Calculated properties

[rev-vdW-DF2] loss of one H atom from adsorbed CH3CCHC to the Al/Ru-terminated RuAl(110) surface, leaving CH2CCHC* and H*: carbon-hydrogen distance in the activated complex (bond being broken) = 1.59 Å, imaginary frequency of the transition state (magnitude, rigid slab) = 850 cm⁻¹, Bader charge on the adsorbate in the transition state (net) = -1.34 e, change in forward activation energy on including zero-point energy = -0.14 eV
[harmonic transition-state theory on rev-vdW-DF2] reaction Hf(MeCp)(NH2)* + H* → Hf(NH2)* + MeCpH* on Hf/N-terminated HfN(100), MeCpH: 1-methylcyclopentadiene (remark: this method missed its lab check on barriers; only an estimate, as no saddle converged): log10 of the forward rate constant in s⁻¹ at 200 °C, per site at unit coverages = -22.3, log10 of the forward rate constant in s⁻¹ at 300 °C, per site at unit coverages = -16.0, log10 of the forward rate constant in s⁻¹ at 400 °C, per site at unit coverages = -11.6, log10 of the reverse reaction rate per site in s⁻¹ at unit coverages and 300 °C = 2.9
[DD-r2SCAN] zinc telluride, aluminum atom occupying a zinc lattice site, most favourable atomic arrangement for each defect charge (remark: not checked against measurements): defect relaxation volume in charge state +1 at EF = E_VBM = 6.7 Å3, relaxation volume of the defect with charge +1, electron chemical potential at the CBM = 23.6 Å3, rate of change of the formation energy with equibiaxial tensile strain in (001), charge +1, Fermi level at the top of the valence band = -19 meV/%, strain derivative of the defect formation energy under uniaxial tension along [110], charge state +1, Fermi level at the VBM = -10 meV/%
[PBEsol ΔSCF on r2SCAN+rVV10 geometries] hydroxylated monoclinic ZrO2(-111), with 4.5 bridging OH per nm², Zr atom (in C3H9NOZr; bonded to N and O, and to 3 O of the surface) of the adsorbed product of the step (O)2Zr(NEtMe)2* + H2O → (O)2Zr(NEtMe)(OH)* + HNEtMe (earlier: Zr(NEtMe)4 binds at O-H and loses NEtMe as HNEtMe, then the grafted group loses NEtMe as HNEtMe to another O-H), coverage 0.75 per nm² (remark: not checked against measurements; the product may have lower forms; less sure for a transition metal in a compound): core-level Zr 3d5/2 binding-energy shift (relative to Zr bonded to 4 N in gaseous Zr(NEtMe)4) = 0.26 eV
[HSE06] ZnInGaO4 (space group R3m), Ag on In's site, ordered model, neutral, 2 unpaired electrons: shortest Ag–O distance around Ag (×6) = 2.20 Å, Ag–O stretching force constant for the 6 nearest O neighbors = 3.9 eV/Å²
[LAK on r2SCAN geometries] amorphous In-Ga-Zn oxide (In:Ga:Zn = 4:1:1), Ga atom (bonded to 4 O; 3.53 Å from the defect) at interstitial H (charge -1; as H on metal; nearest metals In at 1.9 Å, In at 2.0 Å, In at 2.7 Å, In at 2.9 Å and In at 3.5 Å) (remark: such values missed their lab check; a learned potential made the glass; usually not the lowest form at this charge): C_Q (e²qQ/h) of ⁷¹Ga = 9.8 MHz
[rev-vdW-DF2//r2SCAN+rVV10] initially bare C-type (bixbyite) Y2O3(111) after 2-for-1 substitution of Br for O at 6.2 O sites per square nanometer, reaction O(surface) + Br2(g) → 2 Br(surface) + 1/2 O2(g), A = 1.94 nm² per surface cell (remark: not checked against measurements; a rebuilt layer, which a real surface needn't reach): average reaction energy from zero to this coverage = -0.27 eV
[r2SCAN on HSE06 geometries] β-gallia, rhenium atom occupying a gallium lattice site, charge +1, spin 3/2, on the Ga site with 6 O at a mean 2.00 Å, about Cs symmetry, nucleus: O with 2 Ga at 1.85 Å and 1 Re at 2.00 Å, 2.0 Å from the atom with the most spin (remark: in a test radical the isotropic part was over 25% off the all-electron value): ¹⁷O isotropic hyperfine coupling constant = -5.38 MHz, anisotropic ¹⁷O hyperfine coupling constant b (A∥ = a + 2b) = -3.11 MHz